Q: What does r2SCAN+U give for CuTi2O10P2 in P21/c?
A: The strength of the strongest infrared line is 3501 km/mol per formula unit, the strength per volume of all the infrared lines is 114.41 km/mol per Å³, the share of the strongest infrared line in the strength of all is 17 % and the highest vibration at Γ, without the longitudinal shift is 1160 cm⁻¹.